Simulation summary

At the r²SCAN level, Si on the Sc site at the Σ5 (210)[001] symmetric tilt grain boundary of L1_2 Al3Sc (0.89 solute atoms per nm²) (remark: not checked against measurements) shows a minimum E_seg with respect to an equivalent bulk Al3Sc site (negative if bound) of -1.31 eV.